| crystal | space group | functional | result |
|---|---|---|---|
| Cs4CaNi3F12 | R-3m | r2SCAN+U | mean Bader atomic volume of cesium 31.7 Å3; mean Bader atomic volume of calcium 11.6 Å3; mean Bader atomic volume of nickel 8.8 Å3; mean Bader atomic volume of fluorine 14.3 Å3 |
| KMoF6 | Immm | r2SCAN+U shifted to the HSE06 gap | calculated absorption threshold measured from the band-gap energy 3.55 eV; direct absorption onset at α = 10 μm⁻¹ 5.80 eV; α_direct at λ = 589 nm 0.00 per μm; ideal solar cell efficiency for a 0.5 μm thick absorber with direct absorption only 0.8 % |
| Pr2BiN | P4/nmm | r2SCAN+rVV10 | per-atom electron population of the occupied N(2p) states 4.0; band center ε_2p − EF of occupied N states -2.67 eV |
| Sc3Fe2Si3 | Cmcm | r²SCAN | worst-axis resistivity scaling figure of merit ρ0 × λ 173 ×10⁻¹⁶ Ω m² |
| Na4TlBr5 | Immm | r2SCAN+rVV10 | average volume per atom 28.1 Å³/atom |
| RbCr2RhO8 | C2/m | r²SCAN | m*_DOS (electrons) 3.2 mₑ; effective density of states in the conduction band at 300 K 1.5e+20 per cm³; gap to the next-higher conduction band 0.42 eV; mh 2.6 mₑ; effective hole mass for density of states calculations 10 mₑ; effective density of states for holes at T = 300 K 7.9e+20 per cm³ |
| TiMoSi | Pnma | r²SCAN | mean Bader atomic volume of titanium 10.6 Å3; mean Bader atomic volume of molybdenum 17.2 Å3; mean Bader atomic volume of silicon 17.6 Å3 |
| ZnFeSnF6 | C2 | r2SCAN+U | effective density of states for holes at T = 300 K 8.5e+20 per cm³; spacing between the uppermost valence band and the next one of like spin 0.98 eV; energy separation between the spin-up and spin-down valence-band maxima 0.80 eV |